Simulation summary

SrEu₃Mg₄ in P4/mmm, #123
functional: hybrid DFT (HSE06)
frequency of the lowest Γ-point optical mode (negative values denote imaginary frequencies): 35.75 cm⁻¹

Ag₅Te₂Cl in C2/m, #12
functional: DFT (PBEsol)
remark: doubtful: it relaxed to a cell whose proportions differ from the given one's by over 8%
frequency of the lowest Γ-point optical mode (negative values denote imaginary frequencies): -32.04 cm⁻¹

C₁₈H₁₈Br₂N₂O₂ in P-1, #2, under 1 GPa
functional: rVV10
frequency of the lowest Γ-point optical mode (negative values denote imaginary frequencies): 43.63 cm⁻¹

FeCo2Ni in P4/mmm
functional: EAM (force field)
frequency of the lowest Γ-point optical mode (negative values denote imaginary frequencies): 202.1 cm⁻¹

W₆AgSe₈ in R-3, #148
functional: PET-OMat-S (machine-learned potential)
frequency of the lowest Γ-point optical mode (negative values denote imaginary frequencies): 26.97 cm⁻¹

Ag₆CdGe in P4/mmm, #123
functional: DFT (PBEsol)
frequency of the lowest Γ-point optical mode (negative values denote imaginary frequencies): 71.76 cm⁻¹

Sr₆SnSiNF in F-43m, #216
functional: hybrid DFT (HSE06)
frequency of the lowest Γ-point optical mode (negative values denote imaginary frequencies): -37.70 cm⁻¹

Sn₈GaN₄ in I4/m, #87
functional: MACE-MPA-0 (machine-learned potential)
frequency of the lowest Γ-point optical mode (negative values denote imaginary frequencies): -51.81 cm⁻¹

Sc₅PdGa₄ in P4/mmm, #123
functional: PET-OMat-S (machine-learned potential)
frequency of the lowest Γ-point optical mode (negative values denote imaginary frequencies): 62.68 cm⁻¹

Cs₂LaInI₆ in P4/mmm, #123
functional: MACE-MPA-0 (machine-learned potential)
frequency of the lowest Γ-point optical mode (negative values denote imaginary frequencies): -25.50 cm⁻¹

Ge2STe in R3m, -0.75% biaxial strain in the (0001) plane
functional: optB88-vdW
frequency of the lowest Γ-point optical mode (negative values denote imaginary frequencies): 61.25 cm⁻¹

C₉H₅N in P-1, #2, under 2 GPa
functional: PET-OMat-S+D3(BJ) (machine-learned potential)
frequency of the lowest Γ-point optical mode (negative values denote imaginary frequencies): 52.47 cm⁻¹